DFT results

Crystal & Symmetry & Case & Method & Remark & Result \\
\hline
Ru₅Ir₆Co & Immm, No. 71 & (001) facet, 11.3 Å thick layer & r²SCAN & - & density of electronic states g(E) within roughly 0.2 eV on either side of the Fermi level 1.020 states/eV per atom; degree of spin polarisation around E_F -11.27 %; max. atomic spin moment m_s 1.991 μB \\
Mg₄Rh₂Ag₃ & P3̄m1, No. 164 & - & r²SCAN & - & density of electronic states g(E) within roughly 0.2 eV on either side of the Fermi level 0.302 states/eV per atom \\
ordered YTe₀.₅Se₀.₅ & P4mm, No. 99 & (110) facet, 11.6 Å thick layer & LDA+SOC & - & density of electronic states g(E) within roughly 0.2 eV on either side of the Fermi level 0.637 states/eV per atom \\
InSnBi & - & (100) thin film, thickness ~9 Å, Au replacing the outermost In atoms & vdW-DF & doubtful & density of electronic states g(E) within roughly 0.2 eV on either side of the Fermi level 0.514 states/eV per atom \\
ScFe₄Si₂ & P4₂/mnm, No. 136 & (001) facet, 7.4 Å thick layer & HISS & - & density of electronic states g(E) within roughly 0.2 eV on either side of the Fermi level 0.280 states/eV per atom; degree of spin polarisation around E_F -12.87 %; max. atomic spin moment m_s 3.026 μB \\
BaPtPdAl2 & Cmme & (110) surface, 8.9 Å film & HSE06 & - & density of electronic states g(E) within roughly 0.2 eV on either side of the Fermi level 0.425 states/eV per atom \\
Mg₃HfAu₄ & P4/mmm, No. 123 & - & HSE06 & - & density of electronic states g(E) within roughly 0.2 eV on either side of the Fermi level 0.369 states/eV per atom \\
TaSe₂ & Cmce, No. 64 & nanosheet, 1-layer & HSE06+D3(BJ) & - & density of electronic states g(E) within roughly 0.2 eV on either side of the Fermi level 0.686 states/eV per atom \\
Ni₂Sn₃ & - & (0001) thin film, thickness ~12 Å, Al replacing the outermost Sn atoms & HSE12s & doubtful & density of electronic states g(E) within roughly 0.2 eV on either side of the Fermi level 0.363 states/eV per atom \\
Rh₂Pd₃ & - & (0001) thin film, ~11 Å slab cut parallel to the {111} planes of the cubic parent structure & HSE06 & - & density of electronic states g(E) within roughly 0.2 eV on either side of the Fermi level 1.284 states/eV per atom \\
CaZnIn & P6̄2m, No. 189 & (101̄0) facet, 6.3 Å thick layer & PBEsol & doubtful & density of electronic states g(E) within roughly 0.2 eV on either side of the Fermi level 0.848 states/eV per atom \\
TaW₄Mo & P2₁/m, No. 11 & (010) facet, 8.9 Å thick layer & PBEsol & - & density of electronic states g(E) within roughly 0.2 eV on either side of the Fermi level 0.705 states/eV per atom \\
Pt₄In & I4/m, No. 87 & (100) facet, 12.5 Å thick layer & HISS & - & density of electronic states g(E) within roughly 0.2 eV on either side of the Fermi level 0.495 states/eV per atom \\
RhNi₃Si₂ & Pmc2₁, No. 26 & (110) facet, 9.6 Å thick layer & PBEsol & - & density of electronic states g(E) within roughly 0.2 eV on either side of the Fermi level 0.562 states/eV per atom \\
V₄CrMn₃ & P4/mmm, No. 123 & (110) facet, 8.0 Å thick layer & r²SCAN & - & density of electronic states g(E) within roughly 0.2 eV on either side of the Fermi level 0.896 states/eV per atom \\
Mg2ZnSi & Amm2 & (010) surface, 7.8 Å film & PBEsol & - & density of electronic states g(E) within roughly 0.2 eV on either side of the Fermi level 0.449 states/eV per atom \\
AuSn2 & C2/c & (001) surface, 6.4 Å film & PBEsol & doubtful & density of electronic states g(E) within roughly 0.2 eV on either side of the Fermi level 0.537 states/eV per atom \\
Ag8In3 & C2/m & (100) surface, 9.0 Å film & PBEsol & doubtful & density of electronic states g(E) within roughly 0.2 eV on either side of the Fermi level 0.414 states/eV per atom \\
ZrNb₃Al₂C₂ & P3m1, No. 156 & - & r²SCAN & - & density of electronic states g(E) within roughly 0.2 eV on either side of the Fermi level 0.385 states/eV per atom \\
W₆Mo & C2/m, No. 12 & - & PBEsol & - & density of electronic states g(E) within roughly 0.2 eV on either side of the Fermi level 0.489 states/eV per atom \\
Nb₃WCN₃ & P3m1, No. 156 & - & vdW-DF & - & density of electronic states g(E) within roughly 0.2 eV on either side of the Fermi level 0.190 states/eV per atom \\
V₂S & P4/nmm, No. 129 & nanosheet, 2-layer & HSE06+D3(BJ) & - & density of electronic states g(E) within roughly 0.2 eV on either side of the Fermi level 0.518 states/eV per atom \\
K₂N₂Cl & C2/m, No. 12 & - & v2-sregTM & - & density of electronic states g(E) within roughly 0.2 eV on either side of the Fermi level 0.522 states/eV per atom \\
Ta₈Nb₃ & C2/m, No. 12 & (001) facet, 10.9 Å thick layer & PBEsol & - & density of electronic states g(E) within roughly 0.2 eV on either side of the Fermi level 1.247 states/eV per atom \\